DFT results

We ran r²SCAN on a Zn atom (bonded to 4 O; 2.96 Å from the defect) at an O vacancy (charge +2; the missing O was bonded to 1 In, 1 Ga and 1 Zn; nearest metals In at 2.2 Å, Zn at 2.7 Å, Ga at 2.8 Å, Zn at 3.0 Å and Zn at 3.2 Å) in underdense amorphous InGaZnO4 of density 5.24 g/cm³ (remark: not checked against measurements; a learned potential made the glass; without the cell's charged background, about 0.2 eV higher per unit of positive charge; with the core hole its sign may differ) and found that its initial-state Zn 1s binding-energy shift (relative to its element's mean in the defect-free film) is 0.20 eV and its initial-state Zn 1s binding-energy shift (relative to the same atom without the defect) is -0.06 eV.
When the reaction O-AlEt2* + H2O → O-AlEt(OH)* + C2H6 (co-reactant's ligand exchange; following O-H* + AlEt3 → O-AlEt2* + C2H6; the grafted Al is bonded to one O and one OH of the surface) on α-cristobalite SiO2(101) with 4.9 single silanols per nm² (1.63 nm² cell) is calculated with rev-vdW-DF2//r2SCAN+rVV10 (remark: not checked against measurements), the adsorption energy before reaction (negative if bound) is -0.92 eV, the reaction energy (from the separated reactants to the separated products) is -1.10 eV, the reaction energy (from the separated reactants to the separated products, at the best site found) is -1.91 eV, the reaction energy (from the separated reactants to the adsorbed products, before desorption) is -1.36 eV and the desorption energy of the gaseous product is 0.26 eV.
We ran r2SCAN+rVV10 on a freestanding (011)-oriented HfO2 thin film 6 cation layers thick, cut from the ferroelectric orthorhombic Pca2_1 phase (polar axis along c, 1×2 supercell, 1 O²⁻ transferred from the negative to the positive surface per 74 Å²) (remark: not checked against measurements) and found that its mean bond length in cation layer 1 (counted from the polarization's positive face) is 2.060 Å, its mean bond length in cation layer 2 (counted from the polarization's positive face) is 2.136 Å, its mean bond length in cation layer 3 (counted from the polarization's positive face) is 2.147 Å, its mean bond length in cation layer 4 (counted from the polarization's positive face) is 2.144 Å, its mean bond length in cation layer 5 (counted from the polarization's positive face) is 2.130 Å and its mean bond length in cation layer 6 (counted from the polarization's positive face) is 2.059 Å.
We ran CCSD(T)//ωB97X-D3(BJ) on gaseous Al(MeCp) (name: (methylcyclopentadienyl)aluminium) (remark: not checked against measurements) and found that its vertical ionization energy is 7.84 eV and its adiabatic ionization energy is 7.51 eV.